Calculated properties

Li3Ba2GaBi4 [P-4m2]; r2SCAN+rVV10; shortest Li–Bi bond length 2.77 angstrom; shortest Ga–Bi bond length 2.88 angstrom; shortest Li–Ba bond length 3.75 angstrom
SnSb4O12 [I4/mmm]; DFT (r2SCAN); bandgap (r2SCAN, SOC not included) 1.55 eV
ordered In0.25Ga0.75Sb [P-43m]; r2SCAN+rVV10; distance to the convex hull 14 meV per atom; cohesive energy (E_coh) 3.06 eV atom⁻¹; ρ 5.62 g cm⁻³; formation enthalpy with spin-orbit coupling -0.191 eV atom⁻¹
Ag2MgMnO4 [P2/m]; r2SCAN+U; effective hole mass parallel to b 0.55 m_0; hole mass m_h at 4 degrees from [101] 1.8 m_0; hole mass m_h at 8 degrees from [10−1] 3.6 m_0
ScHf3Co2 [Pmc21]; DFT (r2SCAN); Sc 3d partial density of states at the Fermi level per eV per Sc atom 0.63; Hf 5d partial density of states at the Fermi level per eV per Hf atom 0.70; Co 3d partial density of states at the Fermi level per eV per Co atom 0.49
TiWCrMn [F-43m]; DFT (r2SCAN); average QTAIM atomic volume of Ti 9.3 Å³; average QTAIM atomic volume of W 18.4 Å³; average QTAIM atomic volume of Cr 12.3 Å³; average QTAIM atomic volume of Mn 13.4 Å³
Y5Fe2S2 [Cmcm]; DFT (r2SCAN); S-site V_zz 2.08 ×10²¹ V/m²; sulfur electric field gradient (EFG) asymmetry parameter 0.24; modulus of the sulfur nuclear quadrupole coupling e²Qq/h 3.49 MHz; maximum sulfur nuclear quadrupole resonance (NQR) frequency 1.76 MHz
Sc2TiZnC [P4/mmm]; DFT (r2SCAN); plasma frequency ω_p 1.35 eV; r.m.s. Fermi speed 1.76 ×10⁵ m/s; ρ_0λ product 52.1 ×10⁻¹⁶ Ω m²; smallest principal plasma frequency 1.10 eV; largest principal plasma frequency 1.74 eV; ρ × λ (best axis) 31.6 ×10⁻¹⁶ Ω m²
Li2MnTi2S6 [C2/m]; DFT (r2SCAN); width of the fully spin-polarized energy window below the VBM 0.69 eV; spin splitting between the conduction band edges 0.14 eV
Cr2IrB2 [Immm]; DFT (r2SCAN); volume-specific absorption cross-section σ_abs/V of a small sphere in H₂O (400–700 nm) 10 μm²/μm³; volume-specific absorption cross-section σ_abs/V of a small sphere in H₂O (700–1350 nm) 4.5 μm²/μm³
CoTiF6 [R-3]; r2SCAN+U; bulk modulus K 20 GPa
C10H10O4 [P-1]; hybrid DFT (HSE06); calculated energy band gap 4.49 eV